r2SCAN predicts that a neutral monovacancy (site 2 of 2) in C (space group R3̄m, no. 166) (calculated in a cell of 36 atoms) has a maximum spin magnetic moment on a single atom of 0.239 Bohr magnetons.